DFT results

## NaCl-type MgO–BeO superlattice with (001) orientation, alternating 1 and 1 cation planes, zero stress
r²SCAN+rVV10 results
remark: not checked against measurements; the rock-salt cell is probably only metastable
formation energy from 0.5 MgO (rock salt) + 0.5 BeO (wurtzite): 483.3 meV per formula unit

## B1 MgO with 8 substitutional Be on the Mg sublattice per 16-formula-unit supercell, relaxed to zero stress, lowest-energy configuration sampled
LDA results
remark: not checked against measurements; the rock-salt cell is probably only metastable; the rock-salt cell is far from its ideal form
formation energy from 0.5 MgO (rock salt) + 0.5 BeO (wurtzite): 429.9 meV per formula unit